Calculated properties

* MnTi(PO4)2 (P2_1/m): r2SCAN+U effective mass of holes at 10° to the c-axis 28 m_e